{"compound": "NiCr3Si4", "space_group": "R3", "method": "DFT (r2SCAN)", "bulk elastic modulus [GPa]": 154}
{"compound": "Tl3In2O10H5", "space_group": "Pmn2_1", "method": "r2SCAN+rVV10", "bulk elastic modulus [GPa]": 121}
{"compound": "Ga2ZnSiS6", "space_group": "P1", "method": "r2SCAN+rVV10", "net spin moment [μB per atom]": 0.0}
{"compound": "C15 Laves phase Ir2Ce", "system": "compare: elements", "method": "DFT (LDA)", "DFT-LDA atomic volume [Å³ per atom]": 17.46, "formation energy in the local density approximation [eV atom⁻¹]": -0.719, "highest LDA on-site magnetic moment [Bohr magnetons]": 0.00}
{"compound": "Ga2AgPd", "space_group": "Amm2", "method": "DFT (r2SCAN)", "density ρ [g/cm³]": 9.01, "energy relative to the most stable decomposition products [meV/atom]": 35, "cohesive energy [eV atom⁻¹]": 3.47, "total density of states (TDOS) at E_F [per eV per atom]": 0.22}
{"compound": "Al3Co2Fe", "space_group": "P4/mmm", "method": "DFT (r2SCAN)", "density ρ [g/cm³]": 5.99, "energy relative to the most stable decomposition products [meV/atom]": 12, "cohesive energy [eV atom⁻¹]": 4.58, "total density of states (TDOS) at E_F [per eV per atom]": 0.22}
{"compound": "CdBaPF", "space_group": "R-3m", "method": "DFT (r2SCAN)", "formation energy [eV atom⁻¹]": -2.0}
{"compound": "FeMnTa4", "space_group": "P4/nmm", "method": "DFT (r2SCAN)", "maximum local moment m_max [Bohr magnetons]": 3.12, "saturation magnetisation μ_0M_s [T]": 0.00, "absolute DOS spin polarization at E_F [%]": 0.00, "FM stabilisation energy against the most favourable competing order [meV per magnetic atom]": -27}
{"compound": "Ti2ZrSi", "space_group": "P4/mmm", "method": "DFT (r2SCAN)", "remark": "the magnetic order is undecided", "maximum local moment m_max [Bohr magnetons]": 0.71, "saturation magnetisation μ_0M_s [T]": 0.03, "absolute DOS spin polarization at E_F [%]": 1}
{"compound": "Fe4ThSi", "space_group": "P3m1", "method": "DFT (r2SCAN)", "maximum local moment m_max [Bohr magnetons]": 2.59, "saturation magnetisation μ_0M_s [T]": 0.00, "absolute DOS spin polarization at E_F [%]": 0.00, "FM stabilisation energy against the most favourable competing order [meV per magnetic atom]": -34}
{"compound": "V4Fe3Si", "space_group": "Fmm2", "system": "no spin", "method": "DFT (r2SCAN)", "cell volume per atom [Å³ per atom]": 12}
{"compound": "Cu5Co3", "space_group": "R-3m", "method": "DFT (r2SCAN)", "shear modulus G [GPa]": 73, "tensile modulus [GPa]": 192}
{"compound": "ArSe2", "space_group": "P6/mmm", "method": "r2SCAN+rVV10", "density ρ [g/cm³]": 2.46, "energy relative to the most stable decomposition products [meV/atom]": 181, "cohesive energy [eV atom⁻¹]": 1.66, "total density of states (TDOS) at E_F [per eV per atom]": 0.01}
{"compound": "Al2Co5Te3", "space_group": "P-3m1", "method": "r2SCAN+rVV10", "density ρ [g/cm³]": 7.33, "energy relative to the most stable decomposition products [meV/atom]": 50, "cohesive energy [eV atom⁻¹]": 4.25, "total density of states (TDOS) at E_F [per eV per atom]": 0.50}
{"compound": "ScIn3Se6", "space_group": "P3m1", "method": "r2SCAN+rVV10", "cell volume per atom [Å³ per atom]": 27}
{"compound": "AgSbO2F2", "space_group": "C2/c", "method": "r2SCAN+U+rVV10", "formation energy [eV atom⁻¹]": -1.7}
{"compound": "Ti7B10C2", "space_group": "R-3m", "method": "DFT (r2SCAN)", "net spin moment [μB per atom]": 0.0}
{"compound": "Sr3Ti2VN6", "space_group": "Pmmn", "method": "DFT (PBEsol)", "maximum local moment m_max [Bohr magnetons]": 0.28, "saturation magnetisation μ_0M_s [T]": 0.00, "absolute DOS spin polarization at E_F [%]": 0.00, "FM stabilisation energy against the most favourable competing order [meV per magnetic atom]": -6}
{"compound": "TcMnO3", "space_group": "R3c", "system": "(11-23)-oriented surface", "method": "DFT (r2SCAN)", "surface energy [J/m²]": 1.4}
{"compound": "GeRuSiO6", "space_group": "P1", "method": "DFT (r2SCAN)", "formation energy [eV atom⁻¹]": -1.9}
{"compound": "Bi4HgAu5Cs5", "space_group": "P2/c", "method": "DFT (r2SCAN)", "density ρ [g/cm³]": 7.05, "energy relative to the most stable decomposition products [meV/atom]": 31, "cohesive energy [eV atom⁻¹]": 2.40}
{"compound": "YGe3N5", "space_group": "P2_12_12_1", "method": "DFT (r2SCAN)", "density ρ [g/cm³]": 5.43, "energy relative to the most stable decomposition products [meV/atom]": 110, "cohesive energy [eV atom⁻¹]": 4.86}
{"compound": "AcSbS3", "space_group": "P2_1/c", "method": "r2SCAN+rVV10", "net spin moment [μB per atom]": 0.0}
{"compound": "Y5C3P", "space_group": "C2/m", "method": "DFT (r2SCAN)", "density ρ [g/cm³]": 4.91, "energy relative to the most stable decomposition products [meV/atom]": 31, "cohesive energy [eV atom⁻¹]": 5.93, "total density of states (TDOS) at E_F [per eV per atom]": 0.20}
{"compound": "VMn", "space_group": "Pm-3m", "system": "(111) surface", "method": "DFT (r2SCAN)", "surface energy [J/m²]": 2.6}
{"compound": "AlPO4", "space_group": "P21", "method": "hybrid DFT (HSE06)", "calculated direct gap E_g^dir [eV]": 7.44}
{"compound": "SnPbTl8Te6", "space_group": "I4/m", "method": "r2SCAN+rVV10", "formation energy [eV atom⁻¹]": -0.4}
{"compound": "Nb3C", "space_group": "C2/m", "method": "DFT (r2SCAN)", "density ρ [g/cm³]": 7.97, "energy relative to the most stable decomposition products [meV/atom]": 40, "cohesive energy [eV atom⁻¹]": 7.13, "total density of states (TDOS) at E_F [per eV per atom]": 0.53}
{"compound": "IrCd2MgO6", "space_group": "P2_1/c", "method": "hybrid DFT (HSE06)", "formation energy [eV atom⁻¹]": -1.2}
{"compound": "TiYN2", "space_group": "P3", "method": "DFT (r2SCAN)", "calculated energy gap [eV]": 0.0}
{"compound": "SnCa3", "space_group": "Pm-3m", "method": "DFT (PBEsol)", "formation energy [eV atom⁻¹]": -0.5}
{"compound": "Cr3AlFe5Ni3O15N", "space_group": "Cm", "method": "DFT (r2SCAN)", "energy relative to the most stable decomposition products [meV/atom]": 24}